{"formula": "diamond cubic silicon", "sg": "Fd-3m", "case": "O-Zn pair (Oᵢ–Zn_Si), q = 0, C2v", "xc": "RPBE at r2SCAN's lattice", "average distance between the defect O and its 2 neighbouring Si atoms in a supercell of 64 lattice sites sampled at a single k-point [Å]": 1.739}